Relaxed structures from a DFT study of the CsCl-type RhAl(110) / 7 atomic planes of N-terminated rock-salt TaN(111) / CsCl-type RhAl(110) junction

They can include metastable forms and reference structures, such as a clean host or a free molecule. Learned potentials proposed many of the starting structures, and made any amorphous part.

One of the parted halves (40 Al, 48 N, 40 Rh and 36 Ta atoms), relaxed in r2SCAN with the first 32 atoms held:
164
Lattice="6.044 0 0 0 16.6176 0 0 0 41" pbc="T T F"
Al 1.511 1.108 5.148
Al 4.533 1.108 5.148
Rh 0 3.185 5.148
Rh 3.022 3.185 5.148
Al 1.511 5.262 5.148
Al 4.533 5.262 5.148
Rh 0 7.339 5.148
Rh 3.022 7.339 5.148
Al 1.511 9.417 5.148
Al 4.533 9.417 5.148
Rh 0 11.494 5.148
Rh 3.022 11.494 5.148
Al 1.511 13.571 5.148
Al 4.533 13.571 5.148
Rh 0 15.648 5.148
Rh 3.022 15.648 5.148
Rh 0 1.108 7.251
Rh 3.022 1.108 7.251
Al 1.511 3.185 7.251
Al 4.533 3.185 7.251
Rh 0 5.262 7.251
Rh 3.022 5.262 7.251
Al 1.511 7.339 7.251
Al 4.533 7.339 7.251
Rh 0 9.417 7.251
Rh 3.022 9.417 7.251
Al 1.511 11.494 7.251
Al 4.533 11.494 7.251
Rh 0 13.571 7.251
Rh 3.022 13.571 7.251
Al 1.511 15.648 7.251
Al 4.533 15.648 7.251
Al 1.506 1.107 9.344
Al 4.532 1.107 9.333
Rh 3.018 3.188 9.345
Rh 6.042 3.187 9.345
Rh 3.022 7.336 9.349
Rh 6.042 7.338 9.345
Al 1.514 9.415 9.344
Al 4.533 9.415 9.334
Rh 0.002 11.496 9.345
Rh 3.023 11.496 9.345
Rh 3.022 15.647 9.344
Rh 6.042 15.644 9.348
Al 1.507 5.264 9.355
Al 4.533 5.263 9.356
Al 1.514 13.572 9.355
Al 4.532 13.572 9.355
Rh 3.025 1.112 11.399
Rh 6.025 1.097 11.406
Rh 3.019 5.259 11.429
Rh 6.037 5.27 11.431
Rh 3.038 9.406 11.406
Rh 6.038 9.42 11.4
Rh 0 13.568 11.428
Rh 3.026 13.578 11.431
Al 1.486 3.193 11.483
Al 4.538 3.19 11.485
Al 1.489 7.328 11.487
Al 4.549 7.332 11.512
Al 1.533 11.502 11.483
Al 4.526 11.498 11.485
Al 1.53 15.637 11.485
Al 4.514 15.641 11.51
Al 1.5 1.116 13.468
Rh 6.016 3.218 13.493
Rh 0.017 7.325 13.542
Al 1.519 9.427 13.471
Rh 3.047 11.528 13.493
Rh 3.004 15.633 13.539
Al 4.516 1.095 13.632
Rh 2.987 3.139 13.565
Rh 2.959 7.37 13.555
Al 4.545 9.403 13.633
Rh 0.03 11.449 13.566
Rh 0.056 15.68 13.554
Al 1.551 5.245 13.663
Al 4.471 5.269 13.667
Al 1.467 13.555 13.66
Al 4.593 13.579 13.667
Ta 2.457 2.597 16.033
Ta 2.276 7.851 16.016
Ta 0.537 10.905 16.035
Ta 0.713 16.16 16.015
N 0.798 1.535 16.463
N 2.193 9.842 16.467
N 0.737 6.961 16.75
N 2.253 15.269 16.747
N 3.763 6.999 16.84
N 5.27 15.309 16.838
N 3.837 1.552 16.862
N 5.242 4.205 16.932
N 2.248 4.31 16.886
N 5.197 9.861 16.86
N 3.788 12.515 16.93
N 0.738 12.619 16.886
Ta 5.463 2.367 17.657
Ta 3.575 10.678 17.659
Ta 0.713 5.291 17.84
Ta 3.767 5.291 17.825
Ta 2.274 13.6 17.834
Ta 5.264 13.603 17.825
Ta 5.307 7.96 18.026
Ta 3.725 16.27 18.026
N 2.255 0.613 19.173
N 5.273 0.721 19.176
N 0.625 3.363 19.175
N 5.259 5.956 19.171
N 0.729 8.922 19.178
N 3.756 9.028 19.176
N 2.361 11.672 19.176
N 3.769 14.265 19.17
N 3.816 3.427 19.307
N 2.256 5.997 19.278
N 5.211 11.733 19.305
N 0.73 14.304 19.276
Ta 0.679 7.109 20.247
Ta 3.836 7.158 20.229
Ta 2.306 15.419 20.245
Ta 5.194 15.466 20.228
Ta 0.91 1.58 20.313
Ta 3.694 1.706 20.308
Ta 2.077 9.889 20.313
Ta 5.333 10.014 20.311
Ta 2.122 4.138 20.529
Ta 0.861 12.445 20.527
Ta 5.336 4.269 20.612
Ta 3.694 12.578 20.61
N 5.255 7.97 21.614
N 2.26 8.053 21.573
N 3.774 16.278 21.611
N 0.726 16.362 21.571
N 5.182 2.39 21.68
N 3.745 5.27 21.68
N 0.788 5.386 21.716
N 3.847 10.7 21.68
N 5.284 13.581 21.677
N 2.196 13.693 21.713
N 2.392 2.318 21.807
N 0.593 10.625 21.806
Ta 0.749 3.289 22.798
Ta 2.236 11.596 22.798
Ta 2.206 0.407 23.108
Ta 5.292 0.353 23.113
Ta 2.234 5.829 23.13
Ta 5.308 5.829 23.104
Ta 0.777 8.715 23.111
Ta 3.736 8.661 23.116
Ta 0.75 14.138 23.127
Ta 3.721 14.14 23.102
Ta 3.745 3.079 23.31
Ta 5.283 11.387 23.308
N 0.724 1.372 23.875
N 0.752 6.991 23.945
N 3.761 6.955 23.93
N 2.26 9.681 23.876
N 2.233 15.3 23.942
N 5.268 15.265 23.927
N 3.779 1.304 24.037
N 5.249 4.145 24.014
N 5.249 9.614 24.038
N 3.779 12.455 24.011
N 2.305 4.152 24.06
N 0.679 12.462 24.058

One of the parted halves (40 Al and 40 Rh atoms), relaxed in r2SCAN with the first 32 atoms held:
80
Lattice="6.044 0 0 0 16.6176 0 0 0 41" pbc="T T F"
Rh 1.511 1.793 33.525
Rh 4.533 1.793 33.525
Al 0 3.87 33.525
Al 3.022 3.87 33.525
Rh 1.511 5.948 33.525
Rh 4.533 5.948 33.525
Al 0 8.025 33.525
Al 3.022 8.025 33.525
Rh 1.511 10.102 33.525
Rh 4.533 10.102 33.525
Al 0 12.179 33.525
Al 3.022 12.179 33.525
Rh 1.511 14.256 33.525
Rh 4.533 14.256 33.525
Al 0 16.334 33.525
Al 3.022 16.334 33.525
Al 0 1.793 35.628
Al 3.022 1.793 35.628
Rh 1.511 3.87 35.628
Rh 4.533 3.87 35.628
Al 0 5.948 35.628
Al 3.022 5.948 35.628
Rh 1.511 8.025 35.628
Rh 4.533 8.025 35.628
Al 0 10.102 35.628
Al 3.022 10.102 35.628
Rh 1.511 12.179 35.628
Rh 4.533 12.179 35.628
Al 0 14.256 35.628
Al 3.022 14.256 35.628
Rh 1.511 16.334 35.628
Rh 4.533 16.334 35.628
Al 0 1.795 27.141
Al 3.022 1.794 27.142
Al 0 5.949 27.142
Al 3.022 5.949 27.142
Al 0 10.103 27.142
Al 3.022 10.103 27.142
Al 0 14.258 27.141
Al 3.022 14.258 27.142
Rh 1.511 3.871 27.304
Rh 4.533 3.872 27.303
Rh 1.511 8.026 27.304
Rh 4.534 8.026 27.304
Rh 1.511 12.181 27.304
Rh 4.533 12.18 27.303
Rh 1.511 16.335 27.303
Rh 4.533 16.335 27.303
Al 0 3.871 29.292
Al 3.022 3.871 29.292
Al 0 8.026 29.293
Al 3.023 8.026 29.293
Al 0 12.18 29.292
Al 3.022 12.18 29.292
Al 0 16.335 29.292
Al 3.022 16.335 29.292
Rh 1.511 1.794 29.361
Rh 4.533 1.794 29.361
Rh 1.512 5.949 29.362
Rh 4.533 5.949 29.362
Rh 1.511 10.103 29.361
Rh 4.533 10.103 29.361
Rh 1.511 14.258 29.362
Rh 4.533 14.257 29.361
Al 0 1.794 31.423
Al 3.022 1.794 31.423
Rh 1.511 3.871 31.433
Rh 4.533 3.871 31.433
Al 0 5.948 31.423
Al 3.023 5.948 31.423
Rh 1.511 8.026 31.432
Rh 4.533 8.025 31.433
Al 0 10.102 31.423
Al 3.022 10.103 31.423
Rh 1.511 12.18 31.433
Rh 4.533 12.18 31.433
Al 0 14.257 31.423
Al 3.022 14.257 31.423
Rh 1.511 16.334 31.433
Rh 4.533 16.334 31.433
